Calculated properties

TiHf$_{11}$N$_{16}$ (Pm) by HISS+SOC (remark: doubtful: it includes the strain energy of another functional's geometry) → mixing energy relative to Hf$_{3}$N$_{4}$ and Ti$_{3}$N$_{4}$ in the Pnma structure 3.826 meV/atom